DFT results

According to HSE06, Rb4Na2AsP (space group P-6m2) (on the lattice of K4Na2AsP) has a min. optical phonon freq. at Γ (imag. as negative) of 53.12 cm^-1.
According to rVV10, SeSnTe (space group #164) (on the lattice of PtSeTe) has a min. optical phonon freq. at Γ (imag. as negative) of 66.19 cm^-1.
At the PBEsol level, Ag₃Ni₂ (space group #166) shows a min. optical phonon freq. at Γ (imag. as negative) of 55.00 cm^-1.
At the HSE06 level, zinc(II) selenide (space group #160) (+1% biaxial strain in the (0001) plane) shows a min. optical phonon freq. at Γ (imag. as negative) of 44.86 cm^-1.
At the HSE06 level, F₆InPV (space group #143) shows a min. optical phonon freq. at Γ (imag. as negative) of 65.76 cm^-1.
According to HSE06, NiZnGa (space group Pmmm) has a min. optical phonon freq. at Γ (imag. as negative) of 109.6 cm^-1.
At the PBEsol level, CuNaS (space group #194) shows a min. optical phonon freq. at Γ (imag. as negative) of 63.40 cm^-1, an average κL at 300 K of 3.629 W/m-K, a κL perpendicular to c at 300 K of 4.787 W/m-K, a phonon thermal conductivity along the c-axis at 300 K of 1.313 W/m-K and a directionally averaged lattice thermal conductivity at 300 K without isotope scattering of 3.672 W/m-K.
According to HSE06, AuGeIn₂Sr (space group #107) has a min. optical phonon freq. at Γ (imag. as negative) of 57.12 cm^-1.
According to PBEsol, CdF₆SrZn (space group #149) (+1% biaxial strain in the (0001) plane) has a min. optical phonon freq. at Γ (imag. as negative) of 62.56 cm^-1, an average high-frequency dielectric constant of 2.352, an isotropically averaged refractive index n(λ → ∞) of 1.534 and an optical birefringence (extraordinary minus ordinary) of -0.051.
At the PET-OMAD-S (machine-learned potential) level, Ca₂GaSr (space group #99) shows a min. optical phonon freq. at Γ (imag. as negative) of 81.38 cm^-1.
According to PBEsol, dimolybdenum nitride (space group #166) has a min. optical phonon freq. at Γ (imag. as negative) of 140.1 cm^-1.
According to SOGGA11, InMg₂Ta (space group #123) has a min. optical phonon freq. at Γ (imag. as negative) of 113.0 cm^-1.
At the HISS level, F₆NaRhSr (space group #149) shows a min. optical phonon freq. at Γ (imag. as negative) of 66.01 cm^-1.
At the HSE06 level, AlInSb₂ (space group #160) (+1.6% uniaxial strain along [11-20]) shows a min. optical phonon freq. at Γ (imag. as negative) of 32.64 cm^-1.
At the HSE06 level, CoLa (space group #166) shows a min. optical phonon freq. at Γ (imag. as negative) of 34.72 cm^-1.
At the PBEsol level, GaAlNP (space group P3m1) (-0.75% uniaxial strain along [11-20]) shows a min. optical phonon freq. at Γ (imag. as negative) of 65.52 cm^-1.
According to PET-OMAD-S+D3(BJ) (machine-learned potential), bismuth selenide chloride (space group #186) (on the lattice of BiSeBr) has a min. optical phonon freq. at Γ (imag. as negative) of 18.44 cm^-1.
According to Stillinger-Weber (force field), HgS₃TeZn₃ (space group #25) has a min. optical phonon freq. at Γ (imag. as negative) of 48.34 cm^-1.
At the r2SCAN level, Au₂PtZn₃ (space group #123) (on the lattice of NiAu2Zn3) shows a min. optical phonon freq. at Γ (imag. as negative) of 60.91 cm^-1.
According to PBEsol, TaNi4 (space group I4/m) has a min. optical phonon freq. at Γ (imag. as negative) of 167.9 cm^-1.
At the PET-OMat-S (machine-learned potential) level, C₄Mo₂SiZr (space group #156) (-1% biaxial strain in the (10-10) plane) shows a min. optical phonon freq. at Γ (imag. as negative) of 89.55 cm^-1.
According to HSE12, GaYZn (space group #186) has a min. optical phonon freq. at Γ (imag. as negative) of 113.5 cm^-1.
According to PET-OMat-S (machine-learned potential), niobium(II) oxide (space group #221) (+1% uniaxial strain along [111]) has a min. optical phonon freq. at Γ (imag. as negative) of 128.2 cm^-1.
According to r2SCAN, AgLu₂Pd (space group #123) (+0.5% uniaxial strain along [110]) has a min. optical phonon freq. at Γ (imag. as negative) of 66.54 cm^-1.
At the rev-vdW-DF2 level, orthorhombic silicon(IV) selenide (at 2 GPa) shows a min. optical phonon freq. at Γ (imag. as negative) of 72.97 cm^-1, an average κL at 300 K of 5.344 W/m-K and a directionally averaged lattice thermal conductivity at 300 K without isotope scattering of 5.604 W/m-K.
According to PET-MAD-S 1.6 (machine-learned potential), AgAuPtTi (space group #119) has a min. optical phonon freq. at Γ (imag. as negative) of 93.86 cm^-1.
According to PBEsol, AlAs₄Ga₃ (space group #25) has a min. optical phonon freq. at Γ (imag. as negative) of 69.38 cm^-1, an average κL at 300 K of 28.92 W/m-K and a directionally averaged lattice thermal conductivity at 300 K without isotope scattering of 29.31 W/m-K.
According to r2SCAN, AsCuN₂ (space group #122) has a min. optical phonon freq. at Γ (imag. as negative) of 99.82 cm^-1, an average κL at 300 K of 6.336 W/m-K, a κL perpendicular to c at 300 K of 5.549 W/m-K, a phonon thermal conductivity along the c-axis at 300 K of 7.909 W/m-K and a directionally averaged lattice thermal conductivity at 300 K without isotope scattering of 6.377 W/m-K.
According to PBEsol, Ba₂F₂OSe₂V₂ (space group #139) (-0.75% uniaxial strain along [100]) (remark: not the ground state; doubtful) has a min. optical phonon freq. at Γ (imag. as negative) of -116.9 cm^-1.
At the LDA level, Pb2Ge2STe3 (space group R3m) (+3.6% biaxial strain in the (0001) plane) shows a min. optical phonon freq. at Γ (imag. as negative) of -55.83 cm^-1.
According to SevenNet-l3i5+D3(BJ) (machine-learned potential), calcium indium oxide (space group #63) has a min. optical phonon freq. at Γ (imag. as negative) of 51.55 cm^-1.
At the PBEsol level, PtZn3 (space group Pmm2) shows a min. optical phonon freq. at Γ (imag. as negative) of 87.76 cm^-1, a λep of 0.403 and an electron mean free path λ (300 K) of 11.63 nm.